| Formula | Symmetry | System | Method | Remark | Result |
|---|---|---|---|---|---|
| bare Pt(111) | - | O atom (bonded to Mo, and to Pt of the surface) of intact adsorbed MoO2Cl2, coverage 0.94 per nm² | r²SCAN on r²SCAN+rVV10 geometries | partly dissociated, with a bond stretched by over 18% | initial-state Bader charge of O (no core hole) -0.82 e; final-state Bader charge of O, including the core-hole charge -0.61 e; adsorbate Bader electron gain in the core-hole state (overstates charge transfer) 0.83 |
| Mo Σ7 (321)[-111] symmetric tilt GB (bcc) containing Mn | - | solute concentration at the boundary of 1 atom/0.93 nm² | DFT-r2SCAN | only its sign was checked against measurements | Δ(2γ_int) per solute atom in the Rice-Wang model, solute at its most stable site on either fracture surface (negative = embrittling) -0.34 eV; W_sep(segregated) − W_sep(clean), solute at the lowest-energy site on either fracture surface -0.06 J/m2 |
| amorphous 2:3:1 indium-gallium-zinc oxide | - | H atom (of a hydroxyl; nearest O at 1.017 and 1.59 Å; its O has Zn at 2.02 Å (which has 4 O), In at 2.19 Å (6 O), In at 2.25 Å (6 O)) at interstitial H (charge +1; as a hydroxyl; nearest metals Ga at 2.5 Å, In at 2.6 Å, Zn at 2.7 Å, In at 2.8 Å and Ga at 2.8 Å) | DFT-r2SCAN | such values missed their lab check, which had only other elements; a learned potential made the glass | ²H quadrupole coupling constant C_Q 0.156 MHz; η_Q 0.06 |
| wurtzite GaN | P63mc | P on N's site next to interstitial Ga, net spin 0 μB at charge +3 and 1 μB at charge +2, in a metastable form at charge +3 | HSE06 + one-dimensional multiphonon theory | one charge is never the lowest (negative U); from an extrapolated curve; other routes probably dominate; such values missed their lab check badly, and real capture can be far faster | σ_n (direct multiphonon, 300 K, q = +3) 6.8e-15 cm²; σ_n (direct multiphonon, 150 K, q = +3) 6.4e-15 cm²; σ_n (direct multiphonon, 450 K, q = +3) 9.5e-15 cm²; direct multiphonon electron capture coefficient at 300 K for the defect in charge state +3 1.8e-07 cm³/s; local Arrhenius activation energy of the electron-capture cross-section σ_n at about 300 K, trap charge +3 before capture 0.01 eV |
| Ru(dmbd)(CO)3* → Ru(CO)3* + dmbd* on Ru(10-15) with 5.9 NH nm⁻² preadsorbed | - | 1.69 nm² cell, dmbd: 2,3-dimethylbutadiene | harmonic transition-state theory on r²SCAN+rVV10//rev-vdW-DF2 | the same calculation in rev-vdW-DF2 missed its lab check on clean surfaces' barriers; the layer rearranges into a higher form than its reference, and a lower one may exist; an adsorbed state may be short-lived; the search may have missed a lower arrangement of the layer; may be too fast, as any rise to the separated fragments isn't counted | log10 k_f(200 °C) in s⁻¹ 5.3; log10 k_f(300 °C) in s⁻¹ 6.7; log10 k_f(400 °C) in s⁻¹ 7.7 |
| gaseous InCl(PH3) | - | name: chloro(phosphine)indium | binary-encounter-Bethe (BEB) theory on Hartree-Fock orbitals with an ωB97M-V threshold | this method missed its lab check | total electron ionization (EI) cross-section maximum 12.5 Å² |
| amorphous In-Ga-Zn oxide (In:Ga:Zn = 5:1:6) | - | In atom (bonded to 6 O; 3.39 Å from the defect) at an O vacancy (charge 0; the missing O was bonded to 2 In and 2 Zn; nearest metals In at 1.6 Å, In at 1.9 Å, Zn at 2.3 Å, Zn at 2.7 Å and Zn at 2.9 Å) | HSE06 on r²SCAN geometries | such values missed their lab check, which had only other elements; a learned potential made the glass | C_Q(¹¹⁵In) -125 MHz |
| diamond (C) | - | substitutional Zn, charge 0, spin 1, about C2v symmetry, nucleus: C with 4 C at 1.53 to 1.55 Å, 4.53 Å from the atom with the most spin, mean of 4 alike | DFT-HSE06 | - | smallest-magnitude principal component of the carbon-13 HFC tensor 4.28 MHz; intermediate-magnitude principal value of the ¹³C hyperfine tensor 4.33 MHz; largest-magnitude principal value of the ¹³C hyperfine tensor 7.76 MHz; core-polarization correction to the ¹³C Fermi-contact hyperfine coupling -1.02 MHz |
| protolytic ligand substitution of TaI5(g) with HN(CH3)2(g) that produces Ta(N(CH3)2)I4(g) and releases HI(g) | - | - | transition-state theory with Eckart tunneling on ωB97M-V//ωB97X-D3(BJ) | this method missed its lab check on rates; part of the path wasn't followed, so the barrier may be higher | base-10 logarithm of the limiting high-pressure rate constant k_∞ in cm³ molecule⁻¹ s⁻¹ at 100 °C -17.9; base-10 logarithm of the limiting high-pressure rate constant k_∞ in cm³ molecule⁻¹ s⁻¹ at 200 °C -17.4; base-10 logarithm of the limiting high-pressure rate constant k_∞ in cm³ molecule⁻¹ s⁻¹ at 300 °C -17.0; base-10 logarithm of the limiting high-pressure rate constant k_∞ in cm³ molecule⁻¹ s⁻¹ at 400 °C -16.7 |
| (110)-oriented GaP with a clean surface | - | etch step (*P)2(*PF)GaF → the surface without it + GaF(g) (GaF leaving; once the site has reacted with 1 F2), surface unit cell of 1.25 nm² | r²SCAN+rVV10 | a structure isn't fully relaxed; it's only for a move to another site; its electronic state is in doubt; the saddle may be that of another motion | ZPE correction to the activation energy -0.07 eV |
| zinc-blende InP | F-43m | P on In's site next to a vacancy of In, charge 0, spin 1/2, about Cs symmetry, nucleus: P with 4 P at 2.18 to 2.27 Å, part of the defect, 6.6 Å from the atom with the most spin | PBEsol on HSE06 geometries | a lower, rearranged state exists; the isotropic part lacks core polarization; in a test radical the isotropic part was over 25% off the all-electron value | isotropic ³¹P hyperfine coupling constant -3.45 MHz; axial hyperfine parameter b of phosphorus-31 (with A∥ = a + 2b) 0.33 MHz |
| HfF4(100) facet | - | ligand transfer F* + BF2Cl → Cl* + BF3, which hands Cl to a top Hf atom (originally bonded to 6 F), surface unit cell of 1.52 nm² | transition-state theory on r²SCAN+rVV10 | this method missed its lab check on barriers; the products lie above the transition state | log10 k (k in s⁻¹) at 150 °C, starting from the adsorbed state 11.4; log10 k (k in s⁻¹) at 250 °C, starting from the adsorbed state 11.7; log10 k (k in s⁻¹) at 350 °C, starting from the adsorbed state 12.0 |
| the gas-phase protolysis Hf(CH3O)3I + HI → Hf(CH3O)2I2 + CH3OH | - | - | r²SCAN-D4//ωB97X-D3(BJ) | the same calculation in ωB97M-V missed its lab check on activation energies; the saddle lies below the separated products | enthalpic barrier at 298 K from infinitely separated reactants along the singlet reaction path -10.0 kJ mol⁻¹ |
| interstitially incorporated O close to where the SiO2 film meets the Si(001) substrate in model 2 | - | d = 5.7 Å into a-SiO2 (interface 2), coordination 1 O + 1 Si for charge 0 and 2 Si for charge -2 | DFT-r2SCAN | one site in one model; the same calculation in HSE06 missed its lab check | U_eff (q = -1) -0.38 eV |
| amorphous ternary oxide containing indium and zinc in a mole ratio of 1 to 5 | - | O atom (neighbours Zn at 1.93 Å (which has 4 O), Zn at 1.99 Å (4 O), Zn at 2.04 Å (4 O), Zn at 2.07 Å (5 O)), no defects, quench #2, broadening = 1 eV, energy calibrated to expt. ZnO peak | r²SCAN with a full core hole | such values missed their lab check; a learned potential made the glass | rising-edge energy at 0.25 Mb in the O K-edge absorption spectrum 531.80 eV; intensity-weighted mean energy of the O K-edge absorption (528–548 eV) 538.54 eV; 1st peak energy in O K-XANES (of 4 peaks) 534.6 eV; O K-edge photoabsorption peak location (no. 2 of 4) 536.5 eV; energy position of peak 3 of 4 in the O K-edge absorption spectrum 540.8 eV; 4th peak energy in O K-XANES (of 4 peaks) 545.5 eV |
| bixbyite Sc2O3 | - | Sc monovacancy, 6-fold O-coordinated Sc site, mean distance 2.12 Å, total magnetic moment 1 μB for q = +2 and 0 μB for q = +1 | HISS | the same atoms are lower as another defect; the spin is unsure; may be a broken-symmetry spin state; such values missed their lab check | reorganization energy in charge state +2, from the optimized geometry of charge state +1 1.38 eV; Huang–Rhys factor S for relaxation in charge state +2 from the geometry of charge state +1 28; effective phonon energy ħΩ in charge state +2, along the +2/+1 configuration coordinate 45 meV; reorganization energy in charge state +1, from the optimized geometry of charge state +2 1.45 eV; Huang–Rhys factor S for relaxation in charge state +1 from the geometry of charge state +2 27; effective phonon energy ħΩ in charge state +1, along the +2/+1 configuration coordinate 49 meV |
| AuAl2 | Fm-3m | Cr migration by the vacancy mechanism, on Al's site, paired with a vacancy of Al | DFT-r2SCAN | - | Bader charge of Cr in the lowest-energy configuration 0.62 e; μ(Cr) in the lowest-energy state 3.37 μ_B; defect relaxation volume in the ground state -3.8 Å3; d_min(Cr-Al) in the lowest-energy configuration 2.66 angstrom; d_min(Cr-Au) in the lowest-energy configuration 2.85 angstrom |
| reaction Rh(acac)(cod)* → Rh(cyclo[CCH2CH2CHCHCH2CH2CH])(acac)* + H* on Rh(211) precovered with 7.9 O per nm² | - | 1.78 nm² cell, acac: acetylacetonate, cod: 1,5-cyclooctadiene | rev-vdW-DF2 | the surface itself rearranges | carbon-hydrogen distance in the activated complex (bond being broken) 1.64 angstrom; ν‡ (magnitude of the imaginary frequency, fixed slab) 800 cm⁻¹; transition-state net Bader charge of the adsorbate 0.64 e; ZPE correction to E_a,fwd -0.18 eV |
| CuCl(110) | - | reaction Cu* + Cl* + HCOOH(g) → Cu vacancy + Cu(HCOO)(g) + HCl(g) at a top Cu atom (originally bonded to 3 Cl), 1.60 nm² cell | rev-vdW-DF2//r²SCAN+rVV10 | r2SCAN+rVV10 missed its lab check on which materials etch; the whole slab distorted, so it may not be the real surface | energy change of the overall reaction per etched atom 3.26 eV |
| SiC | F-43m | interstitial Na at the Si core of the Lomer edge dislocation, Burgers vector 1/2⟨110⟩, line along ⟨110⟩, glide plane (001), core structure: 5/7 ring, one defect per 12.3 Å of line | HSE06 on r²SCAN geometries | not checked against measurements; the crystal between the cell's cores is strongly sheared | most stable charge state at the dislocation core with the Fermi level at mid-gap 1 e; ground-state charge of the defect in bulk material away from the dislocation, E_F at the middle of the band gap 1 e |
| H–Si(111) (one H on each surface Si) | - | ordered monolayer of the alkene C8H7F9 (Si-H* + R-CH=CH2 → Si-CH2CH2R*, R = 1H,1H,2H,2H-perfluorohexyl), Γ = 2.23 molecules nm⁻², 2/cell | rev-vdW-DF2 | not checked against measurements | per-molecule reaction energy ΔE_r (from the uncoated surface and gaseous reactant, ΔE_r < 0 favorable) -1.84 eV; reaction energy per unit area relative to the uncoated surface and gas-phase molecules (negative = favorable) -4.1 eV/nm² |
| RuF5(ads) on RuAl(100) (Al-term., 5.6 CH3/nm² preadsorbed) | - | 1.07 nm² surface supercell | RPBE//rev-vdW-DF2 | the same calculation in rev-vdW-DF2 missed its lab check on clean surfaces; the layer rearranges into a higher form than its reference, and a lower one may exist | ΔE_ads (negative for stable adsorption) -5.47 eV |
| HfZrO4 | Pc | native O interstitial, N↑ − N↓ equivalent to 0 μB at q = +2 and 1 μB at q = +1, higher-lying local minimum at q = +2 | DD-r²SCAN | one charge is never the lowest (negative U); the host also self-traps holes; such values missed their lab check | E_opt (vertical), hole photoionization to the valence band from charge +2 4.93 eV |
| reaction Al(N(CH3)2)2(Me-amd)* → Al(N(CH3)2)(Me-amd)* + N(CH3)2* on Al/Cu-terminated θ-CuAl2(101) | - | Me-amd: N,N'-dimethylacetamidinate | rev-vdW-DF2 | this method missed its lab check | barrier height from the adsorbed reactant to the transition state 0.65 eV; energy of the activated complex relative to the reactant in the gas phase -1.58 eV |